Simulation summary

Q: What does transition-state theory on ωB97M-V//r²SCAN+rVV10 give for bis(2,4-dimethylpentadienyl)ruthenium adsorbed on a full inhibitor layer of (dimethylamino)trimethylsilane (bound by SiMe3(NMe2) + H* → SiC3H9* + C2H7N; 2.8 per nm²) on amorphous SiO2 with 4.1 OH per nm² (1.45 nm² cell, gas at 10 Pa) (remark: not checked against measurements; one patch of a glass that a learned potential made; the slab has a lower form; with estimated vibrations)?
A: The base-10 logarithm of the equilibrium fractional coverage of the intact adsorbate at 250 °C, without reactions is -9.1.

Q: What does transition-state theory on optB88-vdW//r²SCAN+rVV10 give for 3-hexyne adsorbed on a-Al2O3 with a surface OH coverage of 7.2 per nm² (10 Pa gas pressure, 1.11 nm² cell) (remark: not checked against measurements; includes a surface proton's move; one patch of a glass that a learned potential made; the slab has a lower form)?
A: The base-10 logarithm of the equilibrium fractional coverage of the intact adsorbate at 250 °C, without reactions is -5.0.

Q: What does transition-state theory on r²SCAN+rVV10 give for tetrakis(dimethylamido)hafnium adsorbed on a full inhibitor layer of pivalic acid (bound by tBuCOOH + OH* → C5H9O2* + H2O; 3.3 per nm²), less one molecule per cell, on a-HfO2 with a surface OH coverage of 6.7 per nm² (10 Pa gas pressure, 1.19 nm² cell) (remark: not checked against measurements; one patch of a glass that a learned potential made; with estimated vibrations)?
A: The base-10 logarithm of the equilibrium fractional coverage of the intact adsorbate at 250 °C, without reactions is -6.0.

Task: estimate the transition-state theory on rev-vdW-DF2//r²SCAN+rVV10 result for dicarbonyl(methylcyclopentadienyl)(nitrosyl)molybdenum adsorbed on a full inhibitor layer of (dimethylamino)trimethylsilane (bound by SiMe3(NMe2) → SiC5H14N* + ½ H2; 2.0 per nm²), less one molecule per cell, on bare Mo(110) slab (10 Pa gas pressure, 1.54 nm² cell) (remark: not checked against measurements; the adsorbed molecule has taken so much charge that it has all but reacted; with estimated vibrations).
Answer: base-10 logarithm of the equilibrium fractional coverage of the intact adsorbate at 250 °C, without reactions 0.0